Computed values

When the reaction O-H* + Ru(tmm)(CO)3 → O-Ru(CO)3(tmm·H)* (Ru(tmm)(CO)3 = tricarbonyl(trimethylenemethane)ruthenium) at a full inhibitor layer of (dimethylamino)trimethylsilane (bound by SiMe3(NMe2) + H* → SiC3H9* + C2H7N; 0.7 per nm²) on methyl-functionalized amorphous SiO2 (model of SiOCH) with 2.8 Si-CH3/nm² and 1.4 OH/nm² (lateral cell area 1.45 nm², under 10 Pa of gas) is calculated with transition-state theory on rev-vdW-DF2//r2SCAN+rVV10 (remark: not checked against measurements; one patch of a glass that a learned potential made; the product can fall back, so it assumes a further step that takes 1 s; the slab may have a lower form; with estimated vibrations), the log10 of the net rate per site in s⁻¹, ignoring competing reactions (150 °C) is -20.6, the log10 of the net rate per site in s⁻¹, ignoring competing reactions (250 °C) is -19.3 and the log10 of the net rate per site in s⁻¹, ignoring competing reactions (350 °C) is -18.4.